DFT results

MnCo3Al4 (space group P4/mmm, tetragonal), (110) surface plane, slab thickness = 10.0 Å by GGA-PBEsol → density of states N(E) averaged over approximately EF ± 0.2 eV 0.608 states/eV per atom, spin polarization near EF -13.34 %, highest spin moment of any atom 2.799 Bohr magnetons
Y3Pt2Ni, (110) thin film, approx. thickness: 12 Å, orientation: {110} (parent cubic basis) by r2SCAN meta-GGA → density of states N(E) averaged over approximately EF ± 0.2 eV 0.612 states/eV per atom
MgLaCuGa2 (space group I-4m2, tetragonal), (100) surface plane, slab thickness = 6.4 Å by WC → density of states N(E) averaged over approximately EF ± 0.2 eV 0.690 states/eV per atom
Ni2AuIn4 (space group R-3m, rhombohedral) by GGA-PBEsol → density of states N(E) averaged over approximately EF ± 0.2 eV 0.471 states/eV per atom, G_VRH 28.63 GPa, modulus of elasticity (Hill average) 78.09 GPa, C11 118.7 GPa, C12 82.20 GPa, C13 79.71 GPa
AuAg3 (space group C2/m), (010) surface, 5.7 Å film by GGA-PBEsol → density of states N(E) averaged over approximately EF ± 0.2 eV 0.328 states/eV per atom
ScFeSi (space group P4/nmm, tetragonal) by rMS-RPBEl → density of states N(E) averaged over approximately EF ± 0.2 eV 0.761 states/eV per atom
WCo2Al (space group P4/mmm), (110) surface, 5.7 Å film by GGA-PBEsol → density of states N(E) averaged over approximately EF ± 0.2 eV 0.905 states/eV per atom
ordered W0.75Mo0.25 (space group P4/nmm, tetragonal), (100) surface plane, slab thickness = 9.4 Å by r²SCAN+SOC → density of states N(E) averaged over approximately EF ± 0.2 eV 0.993 states/eV per atom
WMoPd4 (space group P4/mmm), (110) surface, 7.7 Å film by HSE06 hybrid DFT → density of states N(E) averaged over approximately EF ± 0.2 eV 0.510 states/eV per atom
Zr2Zn3 (space group Cmcm, orthorhombic) by GGA-PBEsol → density of states N(E) averaged over approximately EF ± 0.2 eV 0.987 states/eV per atom, G_VRH 45.98 GPa, modulus of elasticity (Hill average) 121.1 GPa, isotropic Poisson ratio (VRH) 0.317, longitudinal acoustic velocity (polycrystalline average) 4.853 km/s, polycrystalline transverse sound velocity 2.512 km/s
Ir4CoAl5 (space group P4/mmm, tetragonal), (110) surface plane, slab thickness = 4.2 Å by GGA-PBEsol → density of states N(E) averaged over approximately EF ± 0.2 eV 0.865 states/eV per atom, spin polarization near EF -31.81 %, highest spin moment of any atom 1.146 Bohr magnetons
Ca2Rh2Sb (space group C2/c, monoclinic), (100) surface plane, slab thickness = 14.4 Å by r2SCAN meta-GGA → density of states N(E) averaged over approximately EF ± 0.2 eV 0.369 states/eV per atom
TaAlN2 (space group P3m1, trigonal) by HSEsol → density of states N(E) averaged over approximately EF ± 0.2 eV 0.388 states/eV per atom, mean Fermi velocity ⟨vF⟩ 3.611 10⁵ m/s
Sr2Cu (space group I4/mmm, tetragonal), (101) surface plane, slab thickness = 11.0 Å by r²SCAN+D3(BJ) → density of states N(E) averaged over approximately EF ± 0.2 eV 0.797 states/eV per atom
Mg2InBi (space group Pmmn), (001) surface, 10.5 Å film by GGA-PBEsol (remark: doubtful) → density of states N(E) averaged over approximately EF ± 0.2 eV 0.428 states/eV per atom
Nb8Ru (space group I4/mmm) by r2SCAN meta-GGA → density of states N(E) averaged over approximately EF ± 0.2 eV 0.910 states/eV per atom
La5IrGa2 (space group Pbam, orthorhombic), (010) surface plane, slab thickness = 18.1 Å by HSE12s → density of states N(E) averaged over approximately EF ± 0.2 eV 0.862 states/eV per atom
silicon carbide (SiC) (space group Cm, monoclinic) by DFT-LDA → density of states N(E) averaged over approximately EF ± 0.2 eV 0.147 states/eV per atom
Nb5Pd4As4, (110) film, about 7 Å thick, with Ni for the outermost Pd by GGA-PBEsol → density of states N(E) averaged over approximately EF ± 0.2 eV 0.467 states/eV per atom
MgPd2As (space group Pnma), (001) surface, 14.0 Å film by GGA-PBEsol → density of states N(E) averaged over approximately EF ± 0.2 eV 0.412 states/eV per atom
Mn2Pt5Zn (space group Pbam), (100) surface, 5.4 Å film by HSE06 hybrid DFT (remark: doubtful) → density of states N(E) averaged over approximately EF ± 0.2 eV 0.325 states/eV per atom
Mn3Ni (space group P63/mmc, hexagonal), (0001) surface plane, slab thickness = 5.9 Å by r2SCAN meta-GGA → density of states N(E) averaged over approximately EF ± 0.2 eV 0.728 states/eV per atom, spin polarization near EF -47.19 %, highest spin moment of any atom 3.752 Bohr magnetons
MgHf2Pt4Zn (space group R-3m, rhombohedral), (10-10) surface plane, slab thickness = 6.5 Å by DFT-LDA → density of states N(E) averaged over approximately EF ± 0.2 eV 0.506 states/eV per atom
Ti2Ni (space group I4/mmm, tetragonal) by GGA-PBEsol → density of states N(E) averaged over approximately EF ± 0.2 eV 0.754 states/eV per atom, mean Fermi velocity ⟨vF⟩ 3.437 10⁵ m/s